## α-cristobalite SiO2(101) slab bearing 4.9 single silanols (≡Si-OH) per square nanometer of surface, band of the Si-O stretch of O bonded to Hf and Si (mixed with the Hf-O stretch of O bonded to Hf and Si; one mode per cell) at the reacting site after the step Hf-O-H* + HfCl4 → Hf-O-HfCl3* + HCl (earlier: HfCl4 binds at O-H and loses Cl as HCl, then H2O replaces the grafted group's Cl with OH, releasing HCl (three times)), 1.6 nm² per periodic cell
DFT (PBEsol) results
remark: not checked against measurements; the product may have lower forms
IR intensity per cell with the field normal to the surface: 200 km/mol

## β-Si3N4(0001) covered with NH2 (6.0 nm⁻²) and NH (6.0 nm⁻²), band of the bend of NH bonded to two Si (the lower in wavenumber of 2 such; one mode per cell) at the reacting site after the step N-H* + MoF6 → N-MoF5* + HF, 1.5 nm² per periodic cell
DFT (PBEsol) results
remark: not checked against measurements; other bonds also changed, which the equation doesn't show; the product may have lower forms
IR intensity per cell with the field normal to the surface: 0.1 km/mol

## clean Si(001)-2×1, band of the twist of SiH2 bonded to Cl and Ge (one mode per cell) at the reacting site after the step SiH3Cl(g) → SiH2Cl* + H* (at neighbouring atoms of two dimers in one row (bare Si and bare Ge)), 2.4 nm² cell
r²SCAN+rVV10 results
remark: not checked against measurements; the product may have lower forms
IR intensity per cell with the field normal to the surface: 0.0 km/mol